| Compound | Space group | Case | Theory | Remark | Result |
|---|---|---|---|---|---|
| w-AlN | - | Mg_Al-Zn_Al complex, charge +1, spin 3/2, about C1 symmetry, nucleus: N with 3 Al at 1.89 to 1.92 Å and 1 Zn at 2.07 Å, 6.12 Å from the atom with the most spin | r2SCAN on HSE06 geometries | the ground state is unsure; in a test radical the isotropic part was over 25% off the all-electron value | isotropic hyperfine parameter A_iso of ¹⁴N 8.51 MHz; ¹⁴N anisotropic hyperfine constant b (A∥ = a + 2b) 6.75 MHz |
| wurtzite GaN | - | Sc_Ga-N_i complex, charge +2, spin 1/2, about Cs symmetry, nucleus: N with 3 Ga at 1.92 to 1.96 Å and 1 Sc at 2.03 Å, 2.8 Å from the atom with the most spin, mean of 2 alike | r2SCAN on HSE06 geometries | in a test radical the isotropic part was over 25% off the all-electron value | isotropic hyperfine parameter A_iso of ¹⁴N 3.18 MHz; ¹⁴N anisotropic hyperfine constant b (A∥ = a + 2b) 1.12 MHz |
| BN | F-43m, cubic | C_N-S_N complex, charge +1, spin 1/2, about Cs symmetry, nucleus: N with 4 B at 1.55 to 1.58 Å, 2.56 Å from the atom with the most spin | PBEsol on HSE06 geometries | - | isotropic hyperfine parameter A_iso of ¹⁴N 4.71 MHz; ¹⁴N anisotropic hyperfine constant b (A∥ = a + 2b) 3.55 MHz; ¹⁴N NQCC 0.42 MHz; Voronoi atomic spin population ρ 0.056 electrons |